{"compound": "V6InGa", "space_group": "Pm-3", "method": "r2SCAN", "average QTAIM charge of V [e]": 0.39, "average QTAIM charge of In [e]": -1.17, "average QTAIM charge of Ga [e]": -1.15}
{"compound": "cinnabar (HgS)", "space_group": "P3221", "method": "r²SCAN+rVV10", "average QTAIM charge of Hg [e]": 0.58, "average QTAIM charge of S [e]": -0.58}
{"compound": "AgOsOCl4", "space_group": "#2", "method": "r²SCAN+rVV10", "average QTAIM charge of Ag [e]": 0.71, "average QTAIM charge of Os [e]": 1.90, "average QTAIM charge of O [e]": -0.88, "average QTAIM charge of Cl [e]": -0.43}
{"compound": "Sc6GaS4", "space_group": "#63", "method": "r2SCAN", "average QTAIM charge of Sc [e]": 1.46, "average QTAIM charge of Ga [e]": -2.13, "average QTAIM charge of S [e]": -1.66}
{"compound": "La2YScO", "space_group": "#123", "method": "r²SCAN+rVV10", "average QTAIM charge of La [e]": 0.50, "average QTAIM charge of Y [e]": 0.73, "average QTAIM charge of Sc [e]": -0.22, "average QTAIM charge of O [e]": -1.50}
{"compound": "Y5Zn4Al", "space_group": "#123", "method": "r2SCAN", "average QTAIM charge of Y [e]": 1.46, "average QTAIM charge of Zn [e]": -1.46, "average QTAIM charge of Al [e]": -1.46}
{"compound": "Ba2MnPuSe5", "space_group": "Cmc21", "method": "r²SCAN+rVV10", "average QTAIM charge of Ba [e]": 1.45, "average QTAIM charge of Mn [e]": 1.09, "average QTAIM charge of Pu [e]": 1.78, "average QTAIM charge of Se [e]": -1.16}
{"compound": "Ra6PuO8", "space_group": "#225", "method": "r²SCAN+U", "average QTAIM charge of Ra [e]": 1.55, "average QTAIM charge of Pu [e]": 2.35, "average QTAIM charge of O [e]": -1.45}
{"compound": "KCr3O8", "space_group": "#12", "method": "r²SCAN+U", "average QTAIM charge of K [e]": 0.91, "average QTAIM charge of Cr [e]": 2.14, "average QTAIM charge of O [e]": -0.92}
{"compound": "MgVPd6", "space_group": "#123", "method": "r2SCAN", "average QTAIM charge of Mg [e]": 1.61, "average QTAIM charge of V [e]": 1.32, "average QTAIM charge of Pd [e]": -0.49}
{"compound": "Y4ScAg", "space_group": "#123", "method": "r2SCAN", "average QTAIM charge of Y [e]": 0.69, "average QTAIM charge of Sc [e]": -0.65, "average QTAIM charge of Ag [e]": -1.74}
{"compound": "La3CuAg2", "space_group": "#65", "method": "r2SCAN", "average QTAIM charge of La [e]": 1.27, "average QTAIM charge of Cu [e]": -1.32, "average QTAIM charge of Ag [e]": -1.24}
{"compound": "FrScO2", "space_group": "#33", "method": "r2SCAN", "average QTAIM charge of Fr [e]": 0.83, "average QTAIM charge of Sc [e]": 2.00, "average QTAIM charge of O [e]": -1.41}
{"compound": "YAlO3", "space_group": "R-3c", "method": "r2SCAN", "average QTAIM charge of Y [e]": 2.23, "average QTAIM charge of Al [e]": 2.60, "average QTAIM charge of O [e]": -1.61}
{"compound": "Mg6Ga5", "space_group": "#12", "method": "r2SCAN", "average QTAIM charge of Mg [e]": 1.32, "average QTAIM charge of Ga [e]": -1.59}
{"compound": "Ce3NiSi3", "space_group": "#44", "method": "r2SCAN", "average QTAIM charge of Ce [e]": 1.30, "average QTAIM charge of Ni [e]": -0.86, "average QTAIM charge of Si [e]": -1.01}
{"compound": "CaCuMgF6", "space_group": "#15", "method": "r²SCAN+U", "average QTAIM charge of Ca [e]": 1.71, "average QTAIM charge of Cu [e]": 1.45, "average QTAIM charge of Mg [e]": 1.79, "average QTAIM charge of F [e]": -0.83}
{"compound": "Ag5CrBr8", "space_group": "#65", "method": "r²SCAN+U+rVV10", "average QTAIM charge of Ag [e]": 0.53, "average QTAIM charge of Cr [e]": 1.49, "average QTAIM charge of Br [e]": -0.52}
{"compound": "Zr2Ta4Sn3C3", "space_group": "#15", "method": "r2SCAN", "average QTAIM charge of Zr [e]": 1.60, "average QTAIM charge of Ta [e]": 1.33, "average QTAIM charge of Sn [e]": -0.78, "average QTAIM charge of C [e]": -2.06}
{"compound": "ordered NbW0.8Mo0.2", "space_group": "#123", "method": "r2SCAN", "average QTAIM charge of Nb [e]": 0.66, "average QTAIM charge of W [e]": -0.69, "average QTAIM charge of Mo [e]": -0.54}
{"compound": "La2RuIr3Ga4", "space_group": "#115", "method": "r2SCAN", "average QTAIM charge of La [e]": 1.64, "average QTAIM charge of Ru [e]": -0.68, "average QTAIM charge of Ir [e]": -1.38, "average QTAIM charge of Ga [e]": 0.38}
{"compound": "RbAu2F7", "space_group": "#15", "method": "r2SCAN", "average QTAIM charge of Rb [e]": 0.94, "average QTAIM charge of Au [e]": 1.54, "average QTAIM charge of F [e]": -0.58}
{"compound": "UCoAl4", "space_group": "#189", "method": "r2SCAN", "average QTAIM charge of U [e]": 1.00, "average QTAIM charge of Co [e]": -2.99, "average QTAIM charge of Al [e]": 0.50}
{"compound": "YMgPdPt", "space_group": "#216", "method": "r2SCAN", "average QTAIM charge of Y [e]": 1.74, "average QTAIM charge of Mg [e]": 1.57, "average QTAIM charge of Pd [e]": -1.29, "average QTAIM charge of Pt [e]": -2.02}